Simulation summary

When Sr₂ZrTiO₆ in P4/mmm, tetragonal is calculated with rigid-ion Morse (force field), the mean atomic volume is 13.3 Å³/atom.